Simulation summary

Li2TaNbO6 [C2, No. 5], +3% uniaxial strain along [001], other dimensions held by rSCAN (remark: doubtful) -> directionally averaged hole effective mass (harmonic mean) 1.648 m_e
Sr3HfTi2O9 [P4/mmm, No. 123], +2.4% uniaxial strain along [001] by PBE -> directionally averaged hole effective mass (harmonic mean) 1.633 m_e
W3MoO12 [Pmm2], -4.5% biaxial strain in the (001) plane, other dimensions held by PBE (remark: doubtful: the gap is so narrow that the bands may be inverted) -> directionally averaged hole effective mass (harmonic mean) 1.479 m_e
Al6PAs3Sb2 [P3m1] by PBE -> directionally averaged hole effective mass (harmonic mean) 0.263 m_e
Ge2In2O5 [P-3m1, No. 164] by LDA (remark: doubtful: the gap is so narrow that the bands may be inverted) -> directionally averaged hole effective mass (harmonic mean) 1.224 m_e
RbCa2AsSe [I-4m2, No. 119] by PBEsol -> directionally averaged hole effective mass (harmonic mean) 1.210 m_e
HfZr3O8 [P-4m2, No. 115], +1.2% uniaxial strain along [001] by PBE (remark: doubtful) -> directionally averaged hole effective mass (harmonic mean) 1.320 m_e
MgZnO2 [Pmn21, No. 31], +2% biaxial strain in the (001) plane, other dimensions held by PBEsol -> directionally averaged hole effective mass (harmonic mean) 0.803 m_e, E_strained − E_unstrained 8.327 meV atom⁻¹, mean in-plane stress σ∥ (positive = tensile) 5.678 GPa
Ga5AlP6 [P3m1, No. 156], +1% uniaxial strain along [1-100] by GLLB-SC -> directionally averaged hole effective mass (harmonic mean) 0.308 m_e
Sc2In2GaN5 [R3m, No. 160], +3% uniaxial strain along [0001], other dimensions held by PBEsol -> directionally averaged hole effective mass (harmonic mean) 0.451 m_e, E_strained − E_unstrained 12.22 meV atom⁻¹, uniaxial stress (tension positive) 11.32 GPa
Sn2Ge2SeTe3 [Cm], -2% uniaxial strain along [001] by revPBE -> directionally averaged hole effective mass (harmonic mean) 0.361 m_e
cubic perovskite barium metatitanate by PBE (remark: doubtful) -> directionally averaged hole effective mass (harmonic mean) 1.155 m_e
ScBN2 [R3] by PBE+D3(BJ) -> directionally averaged hole effective mass (harmonic mean) 1.800 m_e
WMoO6 [Pmn21, No. 31], -1% biaxial strain in the (010) plane by rev-vdW-DF2 -> directionally averaged hole effective mass (harmonic mean) 1.820 m_e, E_strained − E_unstrained 2.554 meV atom⁻¹, mean in-plane stress σ∥ (positive = tensile) -3.171 GPa
Mg2ZnO3 [P-3m1, No. 164], +3% biaxial strain in the (0001) plane, other dimensions held by PBEsol -> directionally averaged hole effective mass (harmonic mean) 1.112 m_e, E_strained − E_unstrained 20.03 meV atom⁻¹, mean in-plane stress σ∥ (positive = tensile) 10.96 GPa
W2Mo2S3Se5 [P3m1], -3% biaxial strain in the (0001) plane, other dimensions held by GFN1-xTB (tight binding) -> directionally averaged hole effective mass (harmonic mean) 1.217 m_e, E_strained − E_unstrained 21.07 meV atom⁻¹, mean in-plane stress σ∥ (positive = tensile) -6.434 GPa
Pb6SeS5 [C2/m, No. 12], +1.5% biaxial strain in the (010) plane, other dimensions held by PBE (remark: doubtful) -> directionally averaged hole effective mass (harmonic mean) 0.161 m_e
Zn6S3SeTe2 [P3m1] by LDA (remark: doubtful: the gap is so narrow that the bands may be inverted) -> directionally averaged hole effective mass (harmonic mean) 0.265 m_e
butter of arsenic [P212121, No. 19] by rev-vdW-DF2 -> directionally averaged hole effective mass (harmonic mean) 3.245 m_e
MgTeO [R3, No. 146] by PBE -> directionally averaged hole effective mass (harmonic mean) 0.596 m_e
zinc-blende AlP [F-43m] by PBE -> directionally averaged hole effective mass (harmonic mean) 0.353 m_e
scandium orthoaluminate [C2/m, No. 12] by RPBE (remark: doubtful) -> directionally averaged hole effective mass (harmonic mean) 2.401 m_e
CdSn2GeO4 [Cm, No. 8], at 1.5 GPa by rev-vdW-DF2 -> directionally averaged hole effective mass (harmonic mean) 1.543 m_e
InAlN2 [P-6m2, No. 187], on the lattice of ScAlN2 by LDA -> directionally averaged hole effective mass (harmonic mean) 0.581 m_e
GeSi3O8 [C2, No. 5], -1.6% uniaxial strain along [010] by r2SCAN -> directionally averaged hole effective mass (harmonic mean) 2.417 m_e, E_strained − E_unstrained 0.839 meV atom⁻¹, uniaxial stress (tension positive) -0.802 GPa
tungstia [Pbca, No. 61], +2% uniaxial strain along [001] by PBE (remark: doubtful) -> directionally averaged hole effective mass (harmonic mean) 1.757 m_e
Al2Ga2P3As [Pm, No. 6], at 1 GPa by GLLB-SC -> directionally averaged hole effective mass (harmonic mean) 0.353 m_e
Cs2S3 [Cmc21] by LDA -> directionally averaged hole effective mass (harmonic mean) 2.378 m_e
anhydrous magnesium chloride [P42/mnm, No. 136], +2% biaxial strain in the (001) plane by SCAN -> directionally averaged hole effective mass (harmonic mean) 1.545 m_e, E_strained − E_unstrained 3.833 meV atom⁻¹, mean in-plane stress σ∥ (positive = tensile) 1.402 GPa
SrMgSe2 [R-3m, No. 166] by PBE -> directionally averaged hole effective mass (harmonic mean) 0.362 m_e
CsRbPdBr5Cl [Imm2, No. 44] by rev-vdW-DF2 (remark: doubtful) -> directionally averaged hole effective mass (harmonic mean) 1.067 m_e
Mg2TiSnO6 [R3], -2.4% biaxial strain in the (10-10) plane by LDA+U -> directionally averaged hole effective mass (harmonic mean) 1.814 m_e